formula  case  method  remark  core-level Ir 4f7/2 binding energy (from the Fermi level, calibrated to one measured line) [eV]  core-level Ir 4f7/2 binding-energy shift (relative to the substrate's own line) [eV]  initial-state part of the Ir 4f7/2 shift (relative to the substrate's own line) [eV]  final-state (screening) part of the Ir 4f7/2 shift (relative to the substrate's own line) [eV]
(2×2)-O_fcc/Ir(111) at θ_O = 0.25  surface Ir atom (bonded to 9 Ir, and to C of the adsorbate; 1.2 Å below the adsorbate-free surface's top heavy atom; one of 2 alike) beside reacted dicobalt hexacarbonyl tert-butylacetylene (split into C10H10Co2O4 (on Ir), CO (on Ir and O) and CO2 (with O from the slab, with no bond to the surface)), surface concentration Γ = 0.98 nm⁻²  r2SCAN ΔSCF on r2SCAN+rVV10 geometries  its lab check passed, but had no case like this; other products may be lower  60.53  -0.28  -0.41  0.13